Simulation summary

formula  theory  remark  energy barrier for passing through the monolayer from its lowest-energy site [eV]
one Nb atom on free-standing pristine monolayer 1T-SnS2  HSE06+rVV10 on r2SCAN+rVV10 geometries  not checked against measurements; may not be converged; assumes that the spin changes freely; a lower state that displaces an atom of the sheet isn't counted  1.98